Computed values

Task: estimate the HSE06 on r2SCAN geometries result for an In atom (bonded to 5 O; 2.69 Å from the defect) at interstitial H (charge +1; as a hydroxyl; nearest metals Zn at 2.2 Å, Ga at 2.4 Å, Zn at 2.6 Å, Zn at 2.7 Å and In at 2.7 Å) in amorphous InGaZnO4 (cooled at 270 K/ps) (remark: such values missed their lab check, which had only other elements; a learned potential made the glass).
Answer: indium-115 quadrupolar coupling C_Q 333 MHz